Computed values

r²SCAN predicts that K3CaCd2F9 (space group P-3m1) has a mean atomic volume of 17.0 A^3/atom.
r²SCAN gives Sr₂Pd₂Ge (space group Fdd2) a mean atomic volume of 23.9 A^3/atom.
r²SCAN+rVV10 gives Na2SnAs2Se6 (space group P-3) a mean atomic volume of 25.4 A^3/atom.
r²SCAN gives ZrIrPdZn (space group I-4m2) a mean atomic volume of 15.8 A^3/atom.
r²SCAN gives CaCu₂Zn₅ (space group Immm) a mean atomic volume of 16.4 A^3/atom.
r²SCAN predicts that RuRh5B4 (space group C2/m) has a mean atomic volume of 11.1 A^3/atom.
r²SCAN+U gives Cr2WF8 (space group P-1) a mean atomic volume of 13.0 A^3/atom.
r²SCAN gives Zr₂AgAu (space group P4mm) a mean atomic volume of 19.9 A^3/atom.